Computed values

formula & case & method & remark & result \\
\hline
a-Al2O3 with a surface OH coverage of 7.2 per nm² & reaction C6H6N* + H* → aniline at a full inhibitor layer of aniline (bound by aniline + OH* → C6H6N* + H2O; 4.5 per nm²), 1.11 nm² supercell & transition-state theory on rev-vdW-DF2//r²SCAN+rVV10 & r2SCAN+rVV10 missed its lab check on layers' densities and losses; one patch of a glass that a learned potential made; the slab has a lower form & Arrhenius E_a of the forward reaction at 250 °C 0.09 eV; lg(k_forward/s⁻¹) at 250 °C 11.8; log10 of the rate constant of the reverse reaction in s⁻¹ at 250 °C 7.7; Arrhenius-form activation energy for release of the gaseous product from the surface at 250 °C 1.39 eV; base-10 logarithm of the product desorption rate constant in s⁻¹ at 250 °C 5.4 \\
amorphous SiO2 with 4.1 OH per nm² & reaction C5H13O2Si* + H* → C3H8 + C2H6O2Si* at a full inhibitor layer of trimethoxy(propyl)silane (bound by Si(nPr)(OMe)3 + H* → SiC5H13O2* + CH4O; 2.8 per nm²), 1.45 nm² cell & transition-state theory on ωB97M-V//r²SCAN+rVV10 & r2SCAN+rVV10 missed its lab check on layers' densities and losses; a higher saddle may lie on the way; one patch of a glass that a learned potential made; the slab has a lower form & Arrhenius E_a of the forward reaction at 250 °C 2.68 eV; lg(k_forward/s⁻¹) at 250 °C -13.3; log10 of the rate constant of the reverse reaction in s⁻¹ at 250 °C -22.0 \\
a-HfO2 with a surface OH coverage of 6.7 per nm² & reaction C5HF6O2* + H* → Hhfac at a full inhibitor layer of hexafluoroacetylacetone (enol) (bound by Hhfac + OH* → C5HO2F6* + H2O; 2.5 per nm²), 1.19 nm² supercell & transition-state theory on optB88-vdW//r²SCAN+rVV10 & r2SCAN+rVV10 missed its lab check on layers' densities and losses; one patch of a glass that a learned potential made & Arrhenius E_a of the forward reaction at 250 °C 1.59 eV; lg(k_forward/s⁻¹) at 250 °C -2.0; log10 of the rate constant of the reverse reaction in s⁻¹ at 250 °C 12.8; Arrhenius-form activation energy for release of the gaseous product from the surface at 250 °C 0.74 eV; base-10 logarithm of the product desorption rate constant in s⁻¹ at 250 °C 11.8 \\